rocksalt BaTe(1 0 0) slab by band alignment in G0W0 (on r²SCAN's bands) -> G0W0 ionization potential 5.56 eV, G0W0 electron affinity of the most stable surface 2.53 eV; vs observed: BaTe (cubic, Fm-3m): ionisation energy = 4.8 eV (298 K, photoelectric threshold), electron affinity = 1.43 eV (298 K)
KMgAs(0 0 1) slab in P4/nmm by band alignment in G0W0 (on r²SCAN's bands) -> G0W0 ionization potential 2.99 eV, electron affinity from one-shot GW 0.48 eV